[r2SCAN] La on Hf's site near the interface of amorphous HfO2 on amorphous InGaZn4O7, 0.8 Å into the amorphous HfO2 from interface 1, at a site bonded to 5 O (remark: one site in one model; a metastable level in HSE06; involves a charge at which the stack's own anions bond to each other; the same calculation in HSE06 missed its lab check): +1/0 CTL referenced to the VBM of amorphous InGaZn4O7 = 1.17 eV